Computed values

* methylated amorphous SiO2 with 2.8 Si-CH3/nm² and 1.4 OH/nm² (model of SiOCH), reaction [C8H18O3P]* + Ru(tmm)(CO)3 → [C8H18O3P]Ru(tmm)(CO)2* + CO (Ru(tmm)(CO)3 = tricarbonyl(trimethylenemethane)ruthenium) at a full inhibitor layer of octylphosphonic acid (bound by OctPO3H2 + OH* → PC8H18O3* + H2O; 0.7 per nm²), lateral cell area 1.45 nm², under 10 Pa of gas: transition-state theory on ωB97M-V//r2SCAN+rVV10 (remark: not checked against measurements; an unconfirmed saddle; one patch of a glass that a learned potential made; the slab may have a lower form; with estimated vibrations) Arrhenius parameter E_a for the rate constant from the adsorbed state at 250 °C 1.83 eV, log10 of the forward rate constant from the adsorbed state (s⁻¹) at 250 °C -4.6, decadic logarithm of the reverse reaction rate constant, k in s⁻¹, at 250 °C 7.5, log10 γ (γ = reaction probability per collision) at 250 °C -16.5